At the r²SCAN level, iridium-site hafnium in IrAl$_{3}$ (P6$_{3}$/mmc) (5.56% Hf doping) shows a density of states within about 0.4 eV of the Fermi level of 0.166 states/eV per atom. According to r²SCAN, carbon-site boron (next to 3 Hf and 3 Nb) in Hf$_{2}$Nb$_{2}$Ti$_{3}$C$_{7}$ (R$\bar{3}$m) (14.3% B doping) has a lattice constant a of 3.175 Å, a lattice constant c of 54.34 Å, a mean distance from the doped site to its 6 nearest neighbours of 2.315 Å and a change in volume per atom of 1.338 %. According to HSE06+D3(BJ), PtTa$_{2}$S$_{6}$ (C2/m) (remark: doubtful: it includes the strain energy of another functional's geometry) has a formation energy of -1.08 eV/atom. At the PET-OMat-S (machine-learned potential) level, SnPbSi$_{4}$CGe$_{5}$ (R3) (remark: doubtful: the cell and its end members may not have kept one structure) shows an energy of mixing from Sn2Si4CGe5 and Pb2Si4CGe5 in the R3 structure of 26.53 meV/atom. According to PBEsol, HgZn4S4Se (Imm2) has a lowest optical phonon at the zone centre (negative if imaginary) of 28.83 cm⁻¹. According to mTASK, Na$_{2}$PtS$_{2}$ (Immm) has a hole mass (harmonic mean over directions) of 1.314 m_e. At the PBEsol level, MgZn$_{3}$SeTe$_{3}$ (Pmm2) shows a lattice constant a of 4.287 Å, a lattice constant b of 8.516 Å, a lattice constant c of 6.057 Å, a density of 5.123 g/cm³, a mean distance to the nearest neighbour of 2.557 Å and a mean distance from Zn to its 4 nearest neighbours of 2.602 Å. According to LDA, Hf substituting for Ta in Ca2Ta2O7 (C2/m) (1 in 6) has a net spin moment of the cell of 1 μB and a largest spin moment on one atom of 0.274 μB.